First-principles data

## 2H ε-gallium(II) selenide, Rh at the Ga position (Rh_Ga) (site 1 of 2), 1 out of 16
r2SCAN+D3(BJ) results
remark: doubtful
substitution energy: 2.11 eV

## Sr2Cu2ZnO2S2 [I4/mmm], (100) surface, 6.0 Å film
MS-PBEl results
remark: doubtful: it includes the strain energy of another functional's geometry
surface energy: 0.66 J/m²

## ordered W0.5Mo0.5Pt2, film, in (110) orientation,, ≈8 Å thick, Mo → V substitution at the outermost Mo sites
DFT-HSE06 results
computed band gap: 0.00 eV

## (100) monoclinic AgPb2ClBr4 surface [C2/m], 5.9 Å thick
MACE-MPA-0+D3(BJ) (machine-learned potential) results
surface energy: 0.41 J/m²

## (10-11) hexagonal thorium disilicide surface [P6/mmm], 10.7 Å thick
DFT-HSE06 results
work function: 3.78 eV

## tetragonal Ba3Ta2O7 [I4/mmm], neutral C interstitial (C_i), 24-site supercell
DFT-r2SCAN results
density of states within about 0.4 eV of the Fermi level: 0.215 states/eV per atom

## trigonal ordered InTe0.375Se0.5S0.125 [P3m1], neutral S-on-Te antisite defect (S_Te) (site 2 of 3), pure-element reservoirs, 48-atom supercell
BEEF-vdW results
remark: doubtful: it includes the strain energy of another functional's geometry
formation energy: -0.85 eV

## orthorhombic Sr3PdP4 [Immm], Ca at the Sr position (Ca_Sr) (8-fold site), 1 out of 12
DFT-HSE06 results
remark: doubtful: it includes the strain energy of another functional's geometry
substitution energy: 0.23 eV

## YPd7Si2 [I4/mmm]
DFT-PBEsol results
lowest optical phonon at the zone centre (negative if imaginary): 70.41 cm⁻¹

## monoclinic SrCuNiF6 [C2], neutral vacant F site (Va_F) (site 3 of 3), 27-site supercell
DFT-r2SCAN results
largest shift of a host atom: 0.315 Å

## orthorhombic LaYCo2 [Amm2], neutral Y-on-La antisite defect (Y_La), pure-element reservoirs, 28-atom supercell
DFT-PBEsol results
formation energy: -0.31 eV

## (0001) rhombohedral FeCu2Al4 surface [R-3m], 13.2 Å thick
DFT-r2SCAN results
density of states within about 0.2 eV of the Fermi level: 0.351 states/eV per atom
spin polarisation near the Fermi level: 29.32 %
largest spin moment on one atom: 1.297 μB